First-principles data

At the rev-vdW-DF2 level, CHCHCCHCC/Ir(100) shows a shortest C–Ir bond length between adsorbate and surface of 2.01 Å, a r_max(C–C), adsorbate-internal bonds of 1.50 Å and an intra-adsorbate C–H bond length of 1.10 Å.